Computed values

[r2SCAN+rVV10] Pb2HgS3 (lead mercury sulfide) in C2/m: shortest Hg–S distance = 2.46 Å, shortest Pb–S distance = 2.76 Å
[DFT (r2SCAN)] Gd5As2O10I in C2/m: cell volume per atom = 15.5 Å3/atom
[r2SCAN+U shifted to the HSE06 gap] Mg14AlCrO16 (magnesium aluminum chromium oxide) in Pmmm: a-axis refractive index at 589 nm = 1.75, refractive index along the b axis at 589 nm = 1.68, refractive index n in the crystallographic c direction at λ = 589 nm = 1.75
[DFT (r2SCAN)] CaNb2O6 (calcium niobium oxide) in P-31m: conduction-band effective mass parallel to the ab plane = 6.0 mₑ, electron effective mass along [001] = 6.9 mₑ
[hybrid DFT (HSE06)] Ra2ScReO6 (radium scandium rhenium oxide) in Fm-3m: computed smallest direct gap = 1.21 eV
[DFT (r2SCAN)] Zr5Bi intermetallic in Cmmm: shortest Zr–Bi distance = 3.11 Å, first-neighbor distance r(Zr–Zr) = 3.11 Å
[r2SCAN shifted to the HSE06 gap] CaCeGeO5 in C2/c: direct-transition absorption onset at α = 1 × 10⁴ cm⁻¹ = 4.51 eV, computed energy difference ΔE (absorption onset minus band gap) = 0.25 eV, direct-transition absorption onset at α = 10 × 10⁴ cm⁻¹ = 4.73 eV, absorption coefficient at 589 nm from direct transitions = 0.00 per μm, ideal PCE at 0.5 μm absorber thickness (direct transitions only) = 0.0 %
[r2SCAN+rVV10] Y4AlTeSe2 in P2/m (remark: metallic, and in good metals electrons carry most of the heat): Pugh's ratio B/G = 1.78, longitudinal sound velocity = 4.73 km/s, sound velocity v_T (shear mode) = 2.68 km/s, mean sound speed = 2.98 km/s, Debye temperature = 300 K, κ_L,min = 0.64 W/(m·K)
[r2SCAN+rVV10] C14H8BrFe2NO6S2 in P-1: mean atoms-in-molecules (AIM) charge on N = -1.26 e, mean atoms-in-molecules (AIM) charge on H = 0.08 e, mean atoms-in-molecules (AIM) charge on Fe = 0.80 e, mean atoms-in-molecules (AIM) charge on C = 0.50 e, mean atoms-in-molecules (AIM) charge on O = -1.20 e, mean atoms-in-molecules (AIM) charge on S = -0.30 e
[DFT (r2SCAN)] Pd5AgSi (palladium silver silicide) in P4/mmm: shortest Pd–Si distance = 2.42 Å, shortest Pd–Ag distance = 2.79 Å
[DFT (r2SCAN)] LaAg(SeO4)2 in P-3m1: E_above_hull = 71 meV/atom, cohesive energy E_c = 4.21 eV atom⁻¹, mass density = 4.41 g/cm³
[DFT (r2SCAN)] LaAu6In2 in Immm: reflectivity for light of wavelength 450 nm = 61 %, reflectivity for light of wavelength 550 nm = 65 %, reflectivity for light of wavelength 633 nm = 66 %, reflectivity for light of wavelength 650 nm = 66 %
[DFT (r2SCAN)] ZrCu2Zn in Fm-3m: color coordinate L* = 69, a* value = 11, b* (CIELAB color) = -1, C*_ab = 11
[hybrid DFT (HSE06)] Li2Ba3TaO6 (lithium barium tantalum oxide) in P-3m1: computed band gap = 0.00 eV
[r2SCAN+U] Ca2TiVO6 (calcium titanium vanadium oxide) in P21/c: shear modulus = 107 GPa, Young's modulus = 271 GPa, ν = 0.26, mass density = 4.16 g/cm³, bulk modulus −V(∂P/∂V) = 190 GPa, A_U = 0.07
[DFT (r2SCAN)] Gd2GaSbO7 in Imma: EFG V_zz (Ga) = -5.60 ×10²¹ V/m², η of the EFG at Ga = 0.61, magnitude of the Ga quadrupole coupling constant = 23.2 MHz, position of the highest-frequency peak in the gallium NQR spectrum = 12.3 MHz, EFG V_zz (Sb) = 13.3 ×10²¹ V/m², η of the EFG at Sb = 0.28